DFT results

oxygen vacancy near the a-ZrO2/a-Al2O3 interface, 0.1 Å into the amorphous Al2O3 from interface 1, at a site bonded to 2 Al + 1 Zr by r2SCAN (remark: one site in one model; a metastable level in HSE06; the same calculation in HSE06 missed its lab check) -> transition level above valence band of amorphous ZrO2 (+1/0) 2.70 eV